According to TPSS, Y₂O₃ (yttrium oxide) [No. 114] (biaxial ε_∥ = +2.4%, (110) plane) (remark: doubtful) has a reciprocal of the direction-averaged inverse hole effective mass of 2.896 m_0.

At the SCAN level, Ge₂BiGaS₅ [No. 156] shows a reciprocal of the direction-averaged inverse hole effective mass of 0.394 m_0.

At the GLLB-SC level, TiMoN2O2 [C2/m] (+0.5% biaxial strain in the (010) plane) (remark: doubtful) shows a reciprocal of the direction-averaged inverse hole effective mass of 2.437 m_0.

At the mBJ level, ZrTi₂O₆ [No. 71] (at the lattice parameters of Hf₂ZrO₆) (remark: doubtful) shows a reciprocal of the direction-averaged inverse hole effective mass of 0.675 m_0.

At the MS2 level, AlGaAs₂ [No. 156] (external pressure of 1.5 GPa) shows a reciprocal of the direction-averaged inverse hole effective mass of 0.204 m_0.

According to GGA-PBEsol, VMg₃N₃ [No. 63] (remark: doubtful) has a reciprocal of the direction-averaged inverse hole effective mass of 0.210 m_0.

At the GGA-PBEsol level, Al₂InY₂N₅ [No. 160] shows a reciprocal of the direction-averaged inverse hole effective mass of 0.626 m_0.

According to r²SCAN+D3(BJ)-ATM, HfMgSi₂O₇ [No. 5] (biaxial ε_∥ = -1.2%, (010) plane) has a reciprocal of the direction-averaged inverse hole effective mass of 2.532 m_0, a strain energy per atom of 2.599 meV/atom and a mean in-plane stress σ_∥ (positive = tensile) of -3.107 GPa.

According to GGA-PBEsol, Zn₃MgO₄ [No. 156] (biaxial ε_∥ = -1%, (11-20) plane) has a reciprocal of the direction-averaged inverse hole effective mass of 0.624 m_0, a strain energy per atom of 1.436 meV/atom and a mean in-plane stress σ_∥ (positive = tensile) of -1.759 GPa.

According to LDA, CuAsF₄ [No. 166] has a reciprocal of the direction-averaged inverse hole effective mass of 3.953 m_0.

At the GGA-PBEsol level, In₂AlScO₆ [No. 146] (biaxial ε_∥ = -1.2%, (10-10) plane) (remark: doubtful) shows a reciprocal of the direction-averaged inverse hole effective mass of 2.734 m_0.

According to r²SCAN+rVV10, CsLiCrO₄ (cesium lithium chromate) [No. 216] (remark: doubtful) has a reciprocal of the direction-averaged inverse hole effective mass of 2.673 m_0.